DFT results

Formula & Space group & System & Functional & Remark & Formation energy [eV] \\
\hline
Zr2InAl & P4/mmm & neutral Al-on-In antisite, 32-atom cell, from the pure elements & vdW-DF & doubtful: it includes the strain energy of another functional's geometry & -0.42 \\
GaIn$_2$Sc$_3$N$_6$ & P-3m1 & V$_{Sc}^{0}$ defect (site 2 of 2), relative to the pure elements, supercell of 36 atoms & r²SCAN+D3(BJ) & - & 10.57 \\